MACE-MPA-0 (machine-learned potential) run on cubic Os2RbS6 (space group Fd-3m) finished: B0 = 62 GPa